First-principles data

- C$_{11}$H$_{10}$N$_{4}$O$_{3}$ in P$\bar{1}$, no. 2: r²SCAN+rVV10 calculated band gap 2.59 eV
- Ga1 S5 Sc1 Sr2 in Cmc2$_{1}$, no. 36: hybrid DFT (HSE06) calculated band gap 2.93 eV
- Ca2 Cu1 F6 in P4$_{2}$/mnm, no. 136: hybrid DFT (HSE06) calculated band gap 4.48 eV
- Br2 F4 Pu1 in P$\bar{1}$, no. 2: hybrid DFT (HSE06) calculated band gap 0.00 eV
- Ca2 Mn1 O6 Ru1 in P2$_{1}$/c, no. 14: hybrid DFT (HSE06) calculated band gap 0.00 eV
- Br1 O4 Tl1 in Pnma, no. 62: hybrid DFT (HSE06) calculated band gap 4.80 eV
- Cs4 O17 Pa3 Si4 in C2/m, no. 12: hybrid DFT (HSE06) calculated band gap 0.21 eV
- Cs3CaHg2Cl9 in P-3m1: hybrid DFT (HSE06) calculated band gap 2.46 eV
- C$_{8}$H$_{8}$ClN$_{3}$O$_{5}$Ru in P$\bar{1}$, no. 2: r²SCAN+rVV10 calculated band gap 2.55 eV
- C8H5FeNO2 in P212121: r²SCAN+rVV10 calculated band gap 3.52 eV
- Ge2 Sr5 Te2 in Cmce, no. 64: r²SCAN+rVV10 calculated band gap 1.06 eV
- Ag1 Na2 Np1 O6 in C2/m, no. 12: hybrid DFT (HSE06) (remark: Its Ag is formally divalent, but has no moment here. Opposed spins weren't tried, and may lie lower and have a far wider gap, so this state and its values may be false) calculated band gap 1.82 eV
- copper(II) orthophosphate in R3, no. 146: hybrid DFT (HSE06) calculated band gap 3.45 eV
- O2 Rb1 Yb1 in R$\bar{3}$m, no. 166: hybrid DFT (HSE06) calculated band gap 4.59 eV
- La6IrAu2 in P21/c: DFT (r2SCAN) calculated band gap 0.00 eV
- Cs1 F5 O4 U2 in Cmcm, no. 63: DFT (r2SCAN) calculated band gap 2.80 eV
- Fe1 O6 Ti1 W1 in P4$_{2}$nm, no. 102: hybrid DFT (HSE06) calculated band gap 1.58 eV
- Ba5Sb2O9(O2) in C2/c: hybrid DFT (HSE06) calculated band gap 4.60 eV
- Ba2 Hf1 Se4 in P2$_{1}$/m, no. 11: hybrid DFT (HSE06) calculated band gap 2.89 eV
- Tl2Sr3Br8 in C2/m: hybrid DFT (HSE06) calculated band gap 4.86 eV
- Cs1 I1 O6 Sb4 in P6/mmm, no. 191: r²SCAN+rVV10 calculated band gap 2.77 eV
- Cu6 Mo1 Se8 Ti1 in P$\bar{4}$2m, no. 111: hybrid DFT (HSE06) calculated band gap 0.26 eV
- K2Pu3O8(TeO3)2 in P-1: hybrid DFT (HSE06) calculated band gap 2.69 eV
- Al4 Fe5 Ta1 in P4/mmm, no. 123: DFT (r2SCAN) calculated band gap 0.00 eV